* L10 AuCu (No. 123), (110) surface plane, 4.0 Å thick: LDA (remark: doubtful: it includes the strain energy of another functional's geometry) surface energy 1.6 J/m2